Crystal, System, Functional, Remark, Closest Cl-Ru approach [angstrom], Closest Cl-Al approach [angstrom], Additional expansion perpendicular to the boundary plane vs. the clean boundary [angstrom]
Cl substituting for Ru at the Σ5 (210)[001] symmetric tilt grain boundary in CsCl-type RuAl, 2.51 solute atoms per nm², r2SCAN, the solute changed the boundary's structure, 2.28, 2.83, 0.15